Computed values

am-InGaZnO4, Ga atom (bonded to 6 O; 3.99 Å from the defect) at an O vacancy (charge 0; the missing O was bonded to 1 In, 1 Ga and 1 Zn; nearest metals In at 1.4 Å, Ga at 1.6 Å, Zn at 2.3 Å, Zn at 2.8 Å and Zn at 3.0 Å)
functional: r2SCAN meta-GGA
remark: not checked against measurements; a learned potential made the glass; with the core hole its sign may differ
initial-state Ga 1s binding-energy shift (relative to its element's mean in the defect-free film): -0.08 eV
initial-state Ga 1s binding-energy shift (relative to the same atom without the defect): 0.00 eV